First-principles data

ordered ZnSe0.25S0.75 (P-43m), C interstitial defect (C_i), atomically ordered alloy by HSE06 (remark: a lower state may be missing; the host's gap may be too narrow; this method missed its lab check) → transition level above valence band (+1/0) 1.18 eV, transition level below conduction band (+1/0) 1.85 eV, transition level above valence band (0/-1) 2.31 eV, transition level below conduction band (0/-1) 0.72 eV
the reaction RuOF4* → RuF4* + O* on Ru(0001) precovered with 5.9 CH3 per nm², 1.02 nm² cell by harmonic transition-state theory on RPBE//rev-vdW-DF2 (remark: may be too fast, as any rise to the separated fragments isn't counted) → log10 of the forward rate constant in s⁻¹ (200 °C) 11.2, log10 of the forward rate constant in s⁻¹ (300 °C) 11.5, log10 of the forward rate constant in s⁻¹ (400 °C) 11.7
IrSi (Pnma), dissolved Ru, rich limits set by the pure elements or spontaneous vacancies, ignoring other compounds by optB86b-vdW on r2SCAN geometries (remark: the same calculation in r2SCAN missed its lab check; this route is in doubt) → equilibrium activation energy of diffusion by Ir vacancies, from its most stable site (Ir-rich) 4.20 eV, equilibrium activation energy of diffusion by Ir vacancies, from its most stable site (Si-rich) 2.91 eV
Ga-substituted polar orthorhombic ZrO2 with Ga on 6.25% of cation sites and 1.56% of the O sites vacant to compensate it, uniform switching with polar-spacer interchange, (001) film, ε_biax = 0%, one quasirandom Zr30Ga2O63 cell by r2SCAN+rVV10 → mean travel of the anions relative to the cations 0.451 Å, effective charge of an anion over its travel -1.98 e
adlayer of EtCp on Al-terminated NiAl(100), slab cell with a surface area of 1.0 nm² by rev-vdW-DF2 (remark: not checked against measurements) → mean formation energy per adsorbate (1.0 per nm², against CH4(g) and H2(g)) 4.68 eV, mean formation energy per adsorbate (2.0 per nm², against CH4(g) and H2(g)) 4.78 eV, mean formation energy per adsorbate (3.0 per nm², against CH4(g) and H2(g)) 5.00 eV, mean formation energy per adsorbate (4.0 per nm², against CH4(g) and H2(g)) 5.73 eV
amorphous oxide of In and Ga in the atomic ratio 2:1, O atom (bonded to 2 In and 1 Ga; 3.64 Å from the defect) at interstitial H (charge +1; as a hydroxyl; nearest metals Ga at 2.3 Å, In at 2.4 Å, Ga at 2.6 Å, In at 3.0 Å and In at 3.4 Å) by r²SCAN (remark: such values missed their lab check; a learned potential made the glass) → quadrupole coupling C_Q of ¹⁷O 5.30 MHz, field-gradient asymmetry η 0.20
gas-phase e⁻ + BCl2(hmds) → [BCl2]⁺ + hmds + 2 e⁻ (dissociative electron-impact ionization), hmds: bis(trimethylsilyl)amido by B2GP-PLYP-D3(BJ)//ωB97X-D3(BJ) (remark: not checked against measurements) → thermochemical threshold energy at 0 K 12.96 eV
(001)-(2×1) surface of Ge, clean away from the reaction site, reaction Si2H5* → SiH(SiH3)* + H* (decomposition of an adsorbed fragment; the group's H moves to a surface Ge atom that is bonded to its site, and its Si atom bonds to a surface Ge atom that is bonded to its site) at neighbouring atoms of two dimers in one row (Ge-Si2H5 and Ge-H), in-plane supercell area 2.56 nm² by rev-vdW-DF2//r2SCAN+rVV10 (remark: not checked against measurements) → reaction energy (to the product, at the best site found) 0.28 eV
gaseous MgCp(OSiMe3), name: (cyclopentadienyl)(trimethylsiloxo)magnesium by binary-encounter-Bethe (BEB) theory on Hartree-Fock orbitals with an ωB97M-V threshold (remark: not checked against measurements) → total electron-impact ionization cross section at 70 eV 26.1 Å², total electron-impact ionization cross section at 100 eV 25.3 Å², total electron-impact ionization cross section at 200 eV 19.9 Å², total electron-impact ionization cross section at 500 eV 11.6 Å², total electron-impact ionization cross section at 1000 eV 7.01 Å²
Si diffusion along the coincidence-site-lattice interface between Rh(111) and O-terminated α-quartz SiO2(0001), 13:4 supercell match, relative rotation 13.9°, with the strain (-1.5% and -1.5%) applied to SiO2 by RPBE (remark: the same calculation in r2SCAN missed its lab check; an idealized interface; metastable, as the host can rebuild around the defect; may depend on the cell's width) → migration barrier of the Si interstitial or interstitialcy (along [-101]) 1.45 eV, migration barrier of the Si interstitial or interstitialcy (along [1-21]) 1.45 eV
NbF5 on the Si-terminated (10-12) surface of NbSi2 precovered with 7.8 Cl/nm², slab cell with a surface area of 1.53 nm² by r2SCAN+rVV10//rev-vdW-DF2 (remark: the same calculation in rev-vdW-DF2 missed its lab check on clean surfaces; the surface itself rearranges; the layer rearranges into a lower form than its reference; a ligand has nearly left the adsorbed molecule; the layer has a lower arrangement that the search missed; it binds differently on the clean surface) → change in adsorption energy from the clean surface (positive if weaker) 0.41 eV
alpha-molybdenum trioxide, Cu interstitial defect (Cu_i) by HSE06 → distance from the Cu atom to its nearest neighbour, O (charge +3) 1.90 Å, distance from the Cu atom to its nearest neighbour, O (charge +2) 1.89 Å, distance from the Cu atom to its nearest neighbour, O (charge +1) 1.92 Å, distance from the Cu atom to its nearest neighbour, O (charge 0) 1.88 Å
rock salt magnesium oxide, Ga on the Mg site (Ga_Mg), charge 0, spin 1/2, about Oh symmetry, nucleus: Ga with 6 O at 2.16 to 2.19 Å, part of the defect and with the most spin by DD-PBE0 on HSE06 geometries (remark: this charge is never the stable one) → quadrupole coupling eQVzz/h of ⁶⁹Ga 0.00 MHz, net spin on the atom (in its Voronoi cell) 0.398 electrons
hafnon (hafnium silicate), Ti-Al pair (Ti_Hf–Al_Si), q = +2, S = 3/2, approximately C1 symmetry by r2SCAN on HSE06 geometries → net spin on all the Al atoms -0.01 electrons, net spin on all the Hf atoms -0.04 electrons, net spin on all the O atoms 3.11 electrons, net spin on all the Si atoms -0.02 electrons, net spin on all the Ti atoms -0.04 electrons
cubic diamond (carbon), substitutional Zn (Zn_C), charge 0, spin 1, approx. C2v by DD-PBE0 on HSE06 geometries → net spin on all the C atoms 1.75 electrons, net spin on all the Zn atoms 0.25 electrons
elementary step MoF5* → MoF4* + F* on H-covered Mo(110) with 10.7 preadsorbed H atoms per nm², slab cell with a surface area of 1.12 nm² by RPBE//rev-vdW-DF2 → energy of the transition state relative to the gas-phase reactant -1.39 eV, energy of the transition state less that on the clean surface, both relative to the gas 1.10 eV